First-principles data

With r2SCAN, we obtain for silver on the Al sublattice at the Σ3 (111)[11̄0] symmetric tilt grain boundary in NiAl with the CsCl structure (solute coverage 7.04 atoms/nm²) a shortest Ag-Ni distance of 2.65 Å, a shortest Ag-Al distance of 2.93 Å, a Bader charge of the Ag solute of -0.29 e and an expansion normal to the boundary, relative to the clean one of 0.13 Å.